the rhombohedral Al7O3N5 (11-20) surface in R3m, no. 160 was studied in r2SCAN, where its IP equals 5.0 eV.

Within r2SCAN, the rhombohedral Th3PoO8 (0001) surface in R-3m, no. 166 is found to have an IP of 5.3 eV.

the triclinic Cs4BiSb3 (100) surface in P-1, no. 2 was studied in r2SCAN, where its IP equals 2.2 eV.

the hexagonal CaScAsF2 (11-20) surface in P6_3mc, no. 186 was studied in r2SCAN, where its IP equals 4.1 eV.

the rhombohedral Mg2SnTa2O9 (10-14) surface in R-3c, no. 167 was studied in r2SCAN, where its IP equals 6.9 eV.

Within r2SCAN+rVV10, the (0001) surface of Bi2GeTe4 in R-3m is found to have an IP of 5.4 eV.

Within r2SCAN, the tetragonal GeSiC2 (110) surface in P-4m2, no. 115 is found to have an IP of 5.5 eV.

the triclinic MgZr7O15 (1-31) surface in P-1, no. 2 was studied in r2SCAN, where its IP equals 7.0 eV.

The (100) surface of ScTaO4 in Cmmm was studied in r2SCAN, where its IP equals 7.3 eV.

Within r2SCAN, the monoclinic V5Se2S6 (110) surface in C2/m, no. 12 is found to have an IP of 5.3 eV.

The (100) surface of NaSiAsS in Amm2 was studied in r2SCAN+rVV10, where its IP equals 3.8 eV.

The (001) surface of BaB2C16 in Cmmm was studied in r2SCAN, where its IP equals 1.9 eV.

Within r2SCAN, the trigonal Cd2SeS (11-20) surface in P3m1, no. 156 is found to have an IP of 6.1 eV.

the monoclinic Mg2Pd3O8 (100) surface in C2/m, no. 12 was studied in r2SCAN+rVV10, where its IP equals 7.9 eV.

the tetragonal Bi12SiO20 (130) surface in I-4, no. 82 was studied in r2SCAN, where its IP equals 4.8 eV.

Within r2SCAN+rVV10, the (100) surface of Sn6As7P in C2 is found to have an IP of 5.1 eV.

The (11-20) surface of NF3 in R3m was studied in r2SCAN, where its IP equals 8.8 eV.

Within r2SCAN, the monoclinic SrGa2O4 (100) surface in P2_1, no. 4 is found to have an IP of 5.4 eV.

Within r2SCAN, the (110) surface of LaTh2CuAs4 in I-42d is found to have an IP of 4.6 eV.

Within r2SCAN+rVV10, the SC16 GaAs (100) surface in Pa-3, no. 205 is found to have an IP of 5.0 eV. As measured, GaAs (F-43m) has an ionisation energy of 5.4 eV (single crystal, (100) face, 298 K, photoemission yield spectroscopy).

the monoclinic K2GaAlSn4 (101) surface in P2_1, no. 4 was studied in r2SCAN, where its IP equals 3.3 eV.

Within r2SCAN, the (100) surface of In3SeS3 in I-43m is found to have an IP of 5.6 eV.

the tetragonal GaSiSb (113) surface in P4_12_12, no. 92 was studied in r2SCAN, where its IP equals 4.8 eV.

the orthorhombic HfGeSe3 (001) surface in Pnma, no. 62 was studied in r2SCAN+rVV10, where its IP equals 5.4 eV.